| compound | space group | case | theory | softest optical mode frequency at q = 0 (negative if unstable) [cm⁻¹] | one-third of the trace of the high-frequency dielectric tensor | n_avg (long-wavelength limit, mean over directions) |
|---|---|---|---|---|---|---|
| tetragonal LaBi2O4Br | P4/mmm | under uniaxial strain of +0.8% in the [100] direction | r2SCAN+D3(BJ)-ATM | 53.11 | 5.513 | 2.348 |